First-principles data

crystal & symmetry & method & remark & result \\
\hline
CaBiCrO$_5$ & P2$_1$/c & r2SCAN+U & - & Bi quadrupolar coupling constant C$_Q$ (absolute value) 648 MHz; highest Bi NQR frequency 107 MHz; principal component of the electric field gradient at the chromium site 7.33 ×10²¹ V/m²; EFG asymmetry parameter η at the Cr site 0.65; Cr quadrupolar coupling constant C$_Q$ (absolute value) 26.6 MHz; highest Cr NQR frequency 14.2 MHz \\
CuMg$_2$Ta$_2$O$_8$ & C2/c & r2SCAN & elastically unstable & second-order elastic constant C$_{44}$ 34.0 GPa; second-order elastic constant C$_{55}$ 64.3 GPa; second-order elastic constant C$_{66}$ -14.8 GPa; second-order elastic constant C$_{15}$ 27.7 GPa; second-order elastic constant C$_{25}$ 8.1 GPa; second-order elastic constant C$_{35}$ 38.8 GPa \\
KBaAmO$_4$ & I4mm & r2SCAN & - & magnitude of the spin contribution to the americium magnetic moment in the presence of SOC 3.63 μB \\
Tl2BeSnTe4 & I-42m & r2SCAN+rVV10 & - & electron effective mass in the ab plane 0.32 m_e; electron mass parallel to the c-axis 0.33 m_e \\
Nb3Au & Cmmm & r2SCAN & - & volume-normalised absorption cross-section of a small spherical particle in water over 400–700 nm 13 μm²/μm³; volume-normalised absorption cross-section of a small spherical particle in water over 700–1350 nm 3.2 μm²/μm³ \\
Co(BC$_4$N$_4$)$_2$·2H$_2$O & C2 & r2SCAN+rVV10 & - & average net Bader charge per Co atom 1.51 e; average net Bader charge per B atom 2.13 e; average net Bader charge per C atom 0.61 e; average net Bader charge per O atom -1.27 e; average net Bader charge per N atom -1.34 e; average net Bader charge per H atom 0.65 e \\
BiMgNi$_2$O$_6$ & R3 & r2SCAN+U & - & magnitude of the spin contribution to the nickel magnetic moment in the presence of SOC 1.45 μB; total m$_s$ (with SOC) 3.00 μB per formula unit \\
Sr4SnRuO8 & P4/mmm & r2SCAN & - & Sr 4d PDOS at E$_F$ (states/eV/Sr atom) 0.027; Sn 5s PDOS at E$_F$ (states/eV/Sn atom) 0.00; Sn 5p PDOS at E$_F$ (states/eV/Sn atom) 0.00; Ru 4d PDOS at E$_F$ (states/eV/Ru atom) 1.63; O 2p PDOS at E$_F$ (states/eV/O atom) 0.093 \\